Computed values

At the DFT-r2SCAN level, the Si dopant at a symmetric tilt grain boundary in bcc Mo (Σ17, boundary plane (530), rotation axis [001]) (1.15 solute atoms per nm²) (remark: this method missed its lab check) shows an impurity segregation energy at its preferred segregation site, relative to its preferred site in bulk molybdenum (negative if bound) of -0.64 eV.